DFT results

We ran DFT-HSE06 on a near-interface V_As plus O for Al₂O₃ on As-terminated GaAs(001) (0.7 Å beneath the top (001) surface of GaAs, As-terminated, in contact with Al₂O₃, interface 1) (remark: one site in one model; a metastable level; the glass itself may hold the carrier; this method missed its lab check) and found that its ε(+1/0) − E_VBM, GaAs is 0.84 eV.
When the gas-phase protolysis Mo((CH3)3CN)2Cl2 + HI → Mo((CH3)3CN)2ClI + HCl is calculated with ωB97X-D3(BJ), the ΔS_rxn at 298 K and 1 bar is -0.8 J/(mol K) and the change in zero-point energy on reaction is 2.4 kJ/mol.
When Cl on the Ru site at the coincidence interface between RuAl(110) and O-terminated α-quartz SiO₂(0001) (energetically preferred site, 1.26 nm² of interface per solute atom, 10:6 surface cells matched at 0°, mismatch strain of 1.1% and -1% taken up by SiO₂) is calculated with DFT-r2SCAN (remark: an idealized interface, with no sites tried inside the SiO2; the partner has distorted; the host has moments that may be an artifact; the interface was relaxed in a higher electronic state), the nearest Al neighbor distance of the Cl solute is 2.24 Å, the nearest O neighbor distance of the Cl solute is 2.83 Å, the nearest Si neighbor distance of the Cl solute is 3.00 Å, the Bader charge of solute Cl is -0.88 e and the V_Vor(Cl solute) is 19.7 Å^3.
We ran r²SCAN on HSE06 geometries on the complex formed by substitutional S on the O site and substitutional In on the Hf site in monoclinic HfO₂ (charge 0, spin 1/2, on the O site with 3 Hf at a mean 2.08 Å, about C1 symmetry, nucleus: O with 3 Hf at 2.08 to 2.14 Å, 2.99 Å from the atom with the most spin) (remark: this charge is never the stable one; in a test radical the isotropic part was over 25% off the all-electron value) and found that its Fermi contact hyperfine coupling a_iso of ¹⁷O is -8.53 MHz and its ¹⁷O dipolar hyperfine coupling T (A∥ = a_iso + 2T) is -4.47 MHz.
When the complex formed by an Al vacancy and substitutional C on the Al site in alpha-Al₂O₃ (space group R3̄c, rhombohedral) (charge +2, spin 2, about C1 symmetry, nucleus: O with 4 Al at 1.87 to 1.99 Å, 9.97 Å from the atom with the most spin) is calculated with DFT-HSE06 (remark: the ground state is unsure), the Fermi contact hyperfine coupling a_iso of ¹⁷O is -6.67 MHz, the ¹⁷O dipolar hyperfine coupling T (A∥ = a_iso + 2T) is -5.86 MHz, the nuclear quadrupole coupling constant of ¹⁷O is 3.22 MHz, the EFG asymmetry parameter η is 0.62, the N↑ − N↓ in the atom's Voronoi cell is 0.133 electrons and the s-projected spin magnetization within the atom's PAW sphere is 0.004 electrons.
When the reaction MoF6 → MoF5* + F* (dissociative adsorption) on clean Cu(111) (lateral cell area of 0.88 nm²) is calculated with r²SCAN+rVV10 (remark: the path was followed in a higher electronic state), the ZPE(product) − ZPE(separated reactants) is -0.06 eV.
We ran PBEsol ΔSCF on r²SCAN+rVV10 geometries on a surface Co atom (bonded to 7 Si, and to Hf of the adsorbate; 0.6 Å below the adsorbate-free surface's top heavy atom; one of 3 alike) beside intact adsorbed HfCp(NMe2)3 on clean CoSi₂(111) surface with Si–Co–Si trilayer termination (at a coverage of 0.91/nm²) (remark: its lab check passed, but had no case like this; partly dissociated, with a bond stretched by over 18%; its calibration, in a metal, may not carry over) and found that its binding energy of the Co 2p3/2 photoemission line (zero at the Fermi level, calibrated using one measured line) is 778.45 eV.
We ran r²SCAN on HSE06 geometries on the complex formed by an O vacancy and substitutional Y on the Zr site in monoclinic ZrO₂ (charge 0, spin 1/2, on the O site with 3 Zr at a mean 2.09 Å, about C1 symmetry, nucleus: O with 2 Zr at 2.03 to 2.07 Å and 1 Y at 2.24 Å, 3.67 Å from the atom with the most spin) (remark: in a test radical the isotropic part was over 25% off the all-electron value) and found that its Fermi contact hyperfine coupling a_iso of ¹⁷O is -7.53 MHz and its ¹⁷O dipolar hyperfine coupling T (A∥ = a_iso + 2T) is -2.06 MHz.
When an O atom (bonded to 3 In and 1 Ga; 3.27 Å from the defect) at an O vacancy holding one H (charge +1; as H on metal; the missing O was bonded to 4 In; nearest metals In at 2.0 Å, In at 2.2 Å, In at 2.4 Å, In at 2.6 Å and In at 3.3 Å) in amorphous ternary oxide containing indium and gallium in a mole ratio of 3 to 1 is calculated with DFT-r2SCAN (remark: not checked against measurements; a learned potential made the glass; without the cell's charged background, about 0.2 eV higher per unit of positive charge; with the core hole its sign may differ), the O 1s XPS binding energy shift (initial-state approximation) referenced to the mean of all O sites in the defect-free film is 0.99 eV and the ΔE_B(O 1s, initial state) with respect to the same site in the defect-free cell is 0.15 eV.
When an extra O atom in amorphous W39Si23N38 (in one cell, at the most stable site, with nearby atoms Si 1.69, Si 1.74, W 2.17 Å away) is calculated with DFT-r2SCAN (remark: a learned potential made the glass), the wavenumber of the lowest of three localised oxygen modes in a rigid host is 431 cm-1, the rigid-host ν_vib(O) for the middle of the three modes is 478 cm-1 and the highest of the three normal-mode frequencies of oxygen in a rigid host is 755 cm-1.
When a neutral Zn atom on In's site in clean InN(0001) surface with indium adatoms in a (2×2) arrangement (lateral cell area of 1.30 nm²) is calculated with rev-vdW-DF2//r²SCAN+rVV10 (remark: r2SCAN+rVV10 missed its lab check; its electronic state is in doubt; the polar slab has an unscreened field; the reference's carrier lies at the surface, so it depends on that one's depth), the segregation energy from the fifth atomic layer to a threefold top-layer site (negative if favourable) is -0.78 eV and the third-atomic-layer segregation energy referenced to the fifth atomic layer (negative if exothermic) is -0.25 eV.
We ran PBE0-D3(BJ)//ωB97X-D3(BJ) on the exit-channel complex of the gas-phase RuHCl(CO)₃ + AlH₃ → RuH₂(CO)₃ + AlH₂Cl ligand exchange (S = 0) (remark: not checked against measurements) and found that its enthalpy relative to the separated reactants at 298 K is -285.9 kJ/mol.
We ran DFT-r2SCAN on missing O atom near the interface of a HfO₂ film on GaN(0001) (2.5 Å into the amorphous HfO2 from interface 1, the Ga face, (0001), of GaN against HfO2, total charge +1, reaction: H in the O vacancy → the vacancy + H on a nearby anion) (remark: one path at one site in one model; not checked against measurements) and found that its ΔE‡ (forward) is 2.37 eV.
We ran r²SCAN+rVV10 on the reaction O-Sn(iPr)(NMe2)2* + H2O → O-Sn(iPr)(NMe2)(OH)* + HNMe2 (co-reactant's ligand exchange; following O-H* + Sn(iPr)(NMe2)3 → O-Sn(iPr)(NMe2)2* + HNMe2; the grafted Sn is bonded to one O of the surface) on SiO₂(101) (α-cristobalite, 4.9 single silanols/nm²) (lateral cell size 1.63 nm²) (remark: charges from the smooth valence density) and found that its net Bader charge of the reacting Sn at the TS is 2.01 e and its net Bader charge of the reacting N at the TS is -1.24 e.
When the gas-phase ion-pair formation e⁻ + WO(NMe2) → WO⁻ + NMe2⁺ (rearranged) + e⁻ is calculated with ωB97M-V//ωB97X-D3(BJ) (remark: not checked against measurements), the thermodynamic threshold (T = 0 K) is 8.19 eV.
We ran BEEF-vdW on rescaled rev-vdW-DF2 geometries on outward N diffusion at Al₃Ti(110) (Al-terminated) (N coverage 5.7 atoms/nm² (4 per cell), most weakly bound atom moving from its most stable subsurface site (depth ≤ 2.15 Å) to its most stable surface site, the rest staying adsorbed) (remark: not checked against measurements) and found that its overall ΔE‡ (no ZPE correction) is 0.26 eV.
We ran PBEsol on HSE06 geometries on the complex formed by a Ga vacancy and As on the Ga site in zincblende GaAs (charge 0, spin 1/2, about C1 symmetry, nucleus: Ga with 4 As at 2.43 to 2.52 Å, 2.43 Å from the atom with the most spin) (remark: probably depends on the cell's size; the isotropic part lacks core polarization) and found that its A_iso(⁶⁹Ga) is -15.0 MHz and its Ga-69 dipolar hyperfine constant A_dip (A∥ = A_iso + 2A_dip) is 3.76 MHz.
When Co_4/θ-TaN(0001):NH (1 ML, on the next N sites) (non-reacted adsorption configuration) is calculated with r²SCAN+rVV10 (remark: this method missed its lab check; rests on an intact structure that is metastable against reacting with the surface; the program warned about an electronic state; the slab's magnetism may be an artefact; an idealized termination), the E_upright/heaped − E_flat is -0.40 eV.
We ran transition-state theory with Eckart tunneling on ωB97M-V//ωB97X-D3(BJ) on the gas-phase addition Ta((CH3)3CN)(N(CH3)2)3 + SiH2Cl2 → Ta(SiH2ClNC(CH3)3)(N(CH3)2)3Cl (remark: not checked against measurements; overstated, as the saddle lies below the reactants; may be far slower at low pressure) and found that its log10 of the bimolecular rate constant in cm³/(molecule·s) at 100 °C (high-pressure limit) is -16.7, its log10 of the bimolecular rate constant in cm³/(molecule·s) at 200 °C (high-pressure limit) is -16.7, its log10 of the bimolecular rate constant in cm³/(molecule·s) at 300 °C (high-pressure limit) is -16.6 and its log10 of the bimolecular rate constant in cm³/(molecule·s) at 400 °C (high-pressure limit) is -16.5.
When Ti₂N (space group P4₂/mnm, tetragonal) (anti-rutile-type structure, in tension along [100], other stresses relaxed) is calculated with DFT-r2SCAN, the strain energy at 1% tensile strain is 0.6 meV/atom, the strain energy at 2.5% tensile strain is 3.9 meV/atom, the strain energy at 5% tensile strain is 16.2 meV/atom, the strain energy at 7.5% tensile strain is 37.1 meV/atom, the strain energy at 10% tensile strain is 66.0 meV/atom and the strain energy at 12.5% tensile strain is 101.7 meV/atom.
When In at the coincidence interface of Ru(0001) with β-Si3N4(0001) (one solute atom per 1.58 nm², matched at 25:3 surface cells, rotated by 30°, Si3N4 strained by 2.6% and 2.6%) is calculated with DFT-r2SCAN (remark: not checked against measurements; an idealized interface, with no sites tried inside the Si3N4), the lowest segregation energy, referenced to a substitutional site in bulk Ru (negative values favour segregation) is -1.59 eV.
When the band of the wag of NH2 bonded to Hf and Si (the highest in wavenumber of 3 such; one mode per cell) at the reacting site after the step N-HfCl3* + N2H4 → N-HfCl2(NHNH2)* + HCl (earlier: HfCl4 binds at N-H and loses Cl as HCl) on (0001) face of beta-Si₃N₄ carrying 6.0 NH₂ sites and 6.0 NH sites per nm² (A_cell = 1.5 nm²) is calculated with r²SCAN+rVV10 (remark: such values missed their lab check in r2SCAN+rVV10; the product may have lower forms), the harmonic frequency is 922 cm-1.
We ran DFT-HSE06 on the complex formed by substitutional N on the O site and substitutional Ge on the Y site in cubic Y₂O₃ (space group Ia3̄, cubic) (charge +1, spin 1/2, on the Y site with 6 O at a mean 2.28 Å, about C1 symmetry, nucleus: Y with 5 O at 2.18 to 2.34 Å and 1 N at 2.61 Å, 2.61 Å from the atom with the most spin) (remark: the isotropic part lacks core polarization) and found that its smallest-magnitude principal value of the ⁸⁹Y hyperfine tensor is -0.81 MHz, its ⁸⁹Y HFC principal value (middle in magnitude) is -0.85 MHz and its ⁸⁹Y HFC principal value (largest in magnitude) is -8.33 MHz.
We ran r²SCAN on HSE06 geometries on the complex formed by substitutional Li on the Al site and substitutional Ga on the Al site in wurtzite AlN (space group P6₃mc, hexagonal) (charge -1, spin 1/2, about Cs symmetry, nucleus: Ga with 4 N at 1.92 to 1.97 Å, part of the defect, 1.93 Å from the atom with the most spin) (remark: the isotropic part lacks core polarization; in a test radical the isotropic part was over 25% off the all-electron value) and found that its A_iso(⁶⁹Ga) is -88.7 MHz and its Ga-69 dipolar hyperfine constant A_dip (A∥ = A_iso + 2A_dip) is -0.47 MHz.